Formula & Symmetry & System & Functional & Remark & Result \\
\hline
CrMnAsF & Pmmn, #59 & - & r2SCAN+rVV10 & - & site magnetic moment (max.) 4.34 Bohr magnetons; saturation magnetisation μ_0M_s 0.02 T; magnitude of the spin polarization at the Fermi level 1 %; ferromagnetic stabilization energy relative to the lowest competing magnetic order -105 meV per magnetic atom \\
HfNbCu2 & Pccm, #49 & - & r²SCAN & - & magnetization M 0.00 μB/atom \\
CoNi6 & P-6m2, #187 & - & r²SCAN & - & site magnetic moment (max.) 2.16 Bohr magnetons; saturation magnetisation μ_0M_s 0.93 T; magnitude of the spin polarization at the Fermi level 83 %; ferromagnetic stabilization energy relative to the lowest competing magnetic order 20 meV per magnetic atom \\
La3CuO5 & Pnma & - & r²SCAN & - & V/N 17.5 A^3/atom \\
Ta2Fe4AlSi(113) surface & P4/mmm, #123 & - & r²SCAN & - & surface energy σ 2.66 J m⁻² \\
Cu2Co2Pd12S7 & P-43m & - & r²SCAN & - & V/N 15.2 A^3/atom \\
V2RuSi6 & Cccm, #66 & - & r²SCAN & - & magnetization M 0.00 μB/atom \\
Y3ScP4 & R-3m, #166 & - & r²SCAN & - & shear elastic modulus 65 GPa; Young's modulus E 157 GPa \\
Co4Ni8Zn3Ga & Pm-3m, #221 & - & r²SCAN & - & bulk modulus B 188 GPa \\
ZrTiGe2N5 & P3m1 & - & r²SCAN & - & enthalpy of formation -0.89 eV per atom \\
TaRh3Ge3 & Pnma, #62 & - & r²SCAN & - & ρ 10.91 g cm⁻³; ΔE vs. competing phases 68 meV per atom; crystal binding energy relative to isolated atoms 5.65 eV per atom; D(EF) 0.35 per eV per atom \\
keithconnite (Pd20Te7) & - & - & r²SCAN & - & enthalpy of formation -0.28 eV per atom \\
CuGa2Si2 & P-3m1 & - & r²SCAN & - & enthalpy of formation -0.03 eV per atom \\
CrRu2 & Cmcm, #63 & double counting: fixed, bands: pbesol, kelvin: 600 & PBEsol+DMFT at 600 K with a fixed double counting, paramagnetic & - & charge gap of the paramagnetic DMFT solution 0.0 eV; DMFT mass enhancement 1/Z 1.40; DMFT electronic specific heat coefficient per formula unit 11.4 mJ/(mol K²); largest long-lived local moment along one axis in paramagnetic DMFT 0.70 Bohr magnetons; largest unscreened (instantaneous) local moment along one axis within DMFT 2.23 Bohr magnetons \\
AgCuSF6 & Cmcm & - & r2SCAN+rVV10 & - & computed minimum direct band gap 1.23 eV \\
YIn2N3 & P3m1, #156 & - & r²SCAN & the magnetic order is undecided & magnetization M 0.01 μB/atom \\